Computed values

MgCl2(10-14), reaction Mg(PMe3)* + PMe3(g) → Mg(PMe3)2* at a top Mg atom (originally bonded to 5 Cl), 1.56 nm² cell / rev-vdW-DF2//r2SCAN+rVV10 (remark: not checked against measurements; a state may be metastable) / reaction energy of the ligand's uptake -0.20 eV
amorphous multicomponent oxide with In, Ga and Zn cations in a mole ratio of 4:1:1, O atom (neighbours In at 2.10 Å (which has 5 O), In at 2.20 Å (6 O), In at 2.24 Å (6 O), In at 2.25 Å (6 O); 2.66 Å from the defect) at interstitial H (charge -1; as H on metal; nearest metals Zn at 1.7 Å, In at 2.3 Å, In at 2.4 Å, In at 2.5 Å and In at 3.0 Å) / r2SCAN ΔSCF (remark: not checked against measurements; a learned potential made the glass; usually not the lowest form at this charge; includes a lasting rearrangement of the glass; without the cell's charged background, about 0.2 eV higher per unit of positive charge) / core-level O 1s binding-energy shift (relative to its element's mean in the defect-free film) 0.18 eV
gaseous BF(OH)2, name: fluorodihydroxyborane / B2GP-PLYP-D3(BJ)//ωB97X-D3(BJ) (remark: not checked against measurements) / vertical ionization energy 12.84 eV / adiabatic ionization energy 12.24 eV
aqueous cleavage of the Si-C bond of Si(OH)3-CH2OH (a cluster model of a low-k film, as made or after a plasma) by acid hydrolysis with H3O⁺, dissociative reaction path, 1 M etchant, 3 added explicit waters / r2SCAN-D4/SMD//B3LYP-D4 (remark: this method missed its lab check; probably too high, as the hydronium must stay beside the bond) / Gibbs energy barrier at 25 °C (largest rise from the reactants or any minimum reached first) 167.1 kJ/mol / log10 of the Eyring rate per bond in s⁻¹ (25 °C, 1 mol/L of etchant) -16.5
amorphous multicomponent oxide with In, Ga and Zn cations in a mole ratio of 2:1:3, O atom (neighbours Zn at 1.98 Å (which has 3 O), In at 2.09 Å (5 O), In at 2.16 Å (6 O), In at 2.23 Å (4 O); 2.53 Å from the defect) at an O vacancy holding one H (charge 0; as H on metal; the missing O was bonded to 2 In and 2 Zn; nearest metals Zn at 1.9 Å, In at 2.0 Å, Zn at 2.0 Å, In at 2.5 Å and In at 3.5 Å) / LAK on r2SCAN geometries (remark: not checked against measurements; a learned potential made the glass; it may ionize in a larger cell; this form is never the stable one in HSE06) / isotropic ¹⁷O hyperfine coupling -46.3 MHz / principal ¹⁷O hyperfine value (smallest in size) -37.8 MHz / principal ¹⁷O hyperfine value (middle in size) -37.9 MHz / principal ¹⁷O hyperfine value (largest in size) -63.0 MHz
H_O in low-density a-InGaZnO₄ (4.75 g/cm³), averaged over 5 sites coordinated by 2 In and 1 Ga, EF at the CBM, referenced to ½O₂ and ½H₂ / HSE06 (remark: a learned potential made the glass; not checked against measurements; some of its traps are shallow in r2SCAN, and may ionise in a larger cell) / formation energy (charge -1) 3.80 eV
aqueous GeH(SiH₃)F-SiH₃ + F⁻ reaction (Ge–Si cleavage, SiGe cluster model), 1 M etchant, 3 more waters treated explicitly, direct channel with no intermediate adduct, distinct from the lowest-lying path found / r2SCAN-D4/SMD//B3LYP-D4 (remark: this method missed its lab check; rough, as a constrained structure stands in for a saddle; ωB97M-V's barriers for Ge and SiGe are far above those from measured etch rates) / Gibbs energy barrier at 25 °C (largest rise from the reactants or any minimum reached first) 136.8 kJ/mol
amorphous Al2O3 with 7.2 OH per nm², 1,2-ethanedithiol adsorbed, 1.11 nm² cell / transition-state theory on ωB97M-V//r2SCAN+rVV10 (remark: not checked against measurements; one patch of a glass that a learned potential made; the slab has a lower form) / Arrhenius activation energy of molecular desorption (250 °C) 0.87 eV / log10 of the rate constant of molecular desorption in s⁻¹ (150 °C) 7.7 / log10 of the rate constant of molecular desorption in s⁻¹ (250 °C) 9.7 / log10 of the rate constant of molecular desorption in s⁻¹ (350 °C) 11.0 / log10 of the rate constant of molecular desorption in s⁻¹ (450 °C) 12.0
SiI₂OC(CH₃)(CHC(CH₃)(O)) on NiSi(111) terminated by both Ni and Si / optB88-vdW//rev-vdW-DF2 (remark: the same calculation in rev-vdW-DF2 missed its lab check; some starts fell apart, so it may be short-lived) / formation energy (against CH4(g), H2O(g), SiH4(g), HI(g) and H2(g)) 0.30 eV
diamond cubic silicon (Fd3̄m), (S_Si + Cᵢ) complex, charge +1, spin 1/2, about Cs symmetry, nucleus: S with 1 C at 1.74 Å and 2 Si at 2.26 Å, part of the defect, 1.74 Å from the atom with the most spin / r2SCAN on HSE06 geometries / quadrupole coupling eQVzz/h of ³³S 29.0 MHz / net spin on the atom (in its Voronoi cell) 0.008 electrons
H-covered AlN(0001)-2×2 with N adatoms, reaction In(CH3)3(g) + H* → In(CH3)2* + CH4(g) (exchange with a surface group; the molecule's C atom bonds to the surface group's H atom, and the rest of the molecule stays on the surface) at a surface N adatom, 1.00 nm² cell / r2SCAN+rVV10 / Bader charge of the reacting N atom at the transition state -2.14 e / Bader charge of the reacting H atom at the transition state 0.37 e / Bader charge of the reacting In atom at the transition state 1.34 e / Bader charge of the reacting C atom at the transition state -0.42 e
gas-phase dissociation MgEt(OH)⁺ → Mg(OH)⁺ + C2H5 / ωB97M-V//ωB97X-D3(BJ) (remark: not checked against measurements) / dissociation energy at 0 K 1.54 eV
amorphous ternary oxide containing indium and gallium in a mole ratio of 2 to 1, O atom (bonded to 2 In and 1 Ga; 2.83 Å from the defect) at an O vacancy (charge +2; the missing O was bonded to 3 In and 1 Ga; nearest metals Ga at 2.1 Å, In at 2.4 Å, In at 2.6 Å, Ga at 3.2 Å and In at 3.3 Å) / LAK on r2SCAN geometries (remark: such values missed their lab check; a learned potential made the glass) / quadrupole coupling C_Q of ¹⁷O 4.01 MHz
otherwise clean Ge(001)-2×1, strained by +1.5% in its plane, reaction H* + H* → H2(g) (recombinative desorption) at the two atoms of one dimer (Ge-H and Ge-H), 2.64 nm² cell / r2SCAN+rVV10 (remark: not checked against measurements) / reaction energy (to the separated products) 1.25 eV / reaction energy (to the adsorbed products, before desorption) 1.19 eV / desorption energy of the gaseous product 0.06 eV
a shorted capacitor of tetragonal (P4mm) BaTiO3 (001) between V(001) electrodes, 16 cation planes thick, ending in TiO2 below and BaO above, bcc V strained to fit the film, abrupt single-domain model, polarized away from the top interface, reached by spontaneous reversal from the opposite polarity, planes counted from the interface that the polarization points away from / r2SCAN+rVV10 (remark: not checked against measurements; the electrode is strained by up to 5.9%) / out-of-plane polar cation-anion offset in cation plane 1 0.56 Å / out-of-plane polar cation-anion offset in cation plane 2 0.25 Å / out-of-plane polar cation-anion offset in cation plane 3 0.21 Å / out-of-plane polar cation-anion offset in cation plane 4 0.20 Å / out-of-plane polar cation-anion offset in cation plane 5 0.17 Å / out-of-plane polar cation-anion offset in cation plane 6 0.17 Å
T-phase (P42/nmc) ZrO₂ (110) film with 12 layers of metal ions and vacuum on both sides, hkl relative to a 3.6 Å × 3.6 Å × 5.2 Å cell, unpassivated / PBEsol on r2SCAN+rVV10 geometries (remark: not checked against measurements) / energy of the crystal that it was cut from relative to the bulk monoclinic (P21/c) phase 78.7 meV per cation
3R-molybdenum disulfide (R3m), Tiᵢ defect / DD-RSH-CAM / distance from the Ti atom to its nearest neighbour, S (charge +2) 2.44 Å / distance from the Ti atom to its nearest neighbour, S (charge +1) 2.43 Å / distance from the Ti atom to its nearest neighbour, S (charge 0) 2.43 Å
bare C54-TiSi2(001), reaction Hf(NMe2)4 → Hf(NMe2)3* + NMe2* (Hf(NMe2)4 = tetrakis(dimethylamido)hafnium) at a full inhibitor layer of pyridine (bound by pyridine → C5H4N* + H*; 3.8 per nm²), 1.57 nm² cell / r2SCAN+rVV10 (remark: not checked against measurements; an unconfirmed saddle; the inhibitors move aside, over an unknown barrier; the slab has a lower form) / transition-state energy (relative to the separated reactants) 1.97 eV / activation barrier (from the adsorbed state) 2.72 eV / shift of the transition-state energy by the inhibitor (inhibited less uninhibited surface, each at its best site) 4.79 eV
gaseous As(OH), name: hydroxoarsenic / binary-encounter-Bethe (BEB) theory on Hartree-Fock orbitals with an ωB97M-V threshold (remark: not checked against measurements) / peak total electron-impact ionization cross section 5.56 Å² / electron energy at the peak of the ionization cross section 68 eV
quartz (silica) (P3₂21), Pb_Si defect, net magnetization 1 μB (q = -1), 0 μB (q = -2) / DD-r2SCAN (remark: one vibration describes it poorly; such values missed their lab check) / Huang Rhys factor (charge -1, from the geometry of charge -2) 99 / effective phonon energy (charge -1, along the -1/-2 configuration coordinate) 19 meV / Huang Rhys factor (charge -2, from the geometry of charge -1) 47 / effective phonon energy (charge -2, along the -1/-2 configuration coordinate) 36 meV / emission width at 0 K (hole capture at charge -2) 0.53 eV
surface reaction CH₃C(C)CHC(C)CH₂_ads → CH₃C(C)CH_ads + CH₂CC_ads over Ru(101̄5) / harmonic transition-state theory on RPBE//rev-vdW-DF2 / log10 of the forward rate constant in s⁻¹ (200 °C) 2.5 / log10 of the forward rate constant in s⁻¹ (300 °C) 4.5 / log10 of the forward rate constant in s⁻¹ (400 °C) 5.9 / log10 of the backward rate constant in s⁻¹ (300 °C, per site at unit coverages) 3.4
H-covered Si(001)-2×1, reaction Si3H8(g) + H* → SiH3* + Si2H6(g) (exchange with a surface group; the molecule's Si atom gives one of its own H atoms to the leaving group, and takes the surface's) at a surface Ge atom next to Si, 2.36 nm² slab cell / r2SCAN+rVV10 / zero-point correction to the activation barrier (from the adsorbed state) -0.06 eV / zero-point correction to the transition-state energy (relative to the separated reactants) -0.03 eV / zero-point correction to the adsorption energy before reaction 0.04 eV / zero-point correction to the reaction energy (from the separated reactants to the separated products) 0.00 eV
gaseous BiH2(tBu) / PBE0-D3(BJ) / Bi-H distance (centre to ligand) 1.791 Å / Bi-C distance (centre to ligand) 2.294 Å / intrinsic atomic orbital charge on the central Bi 0.38 e / Bader charge on the central Bi 0.83 e
the gas-phase dissociation WO2(OiPr)2⁻ → WO2(OiPr)⁻ + OiPr / ωB97M-V//ωB97X-D3(BJ) (remark: not checked against measurements) / dissociation energy at 0 K 3.58 eV